Computed values

Task: estimate the r2SCAN+rVV10 result for gallium-doped wurtzite AlN (33.3% of cation sites) (zero stress, single Al32Ga16N48 SQS, lowest-energy unconstrained switching path found, 48 f.u. reversed) (remark: not checked against measurements).
Answer: switching barrier 103.2 meV per formula unit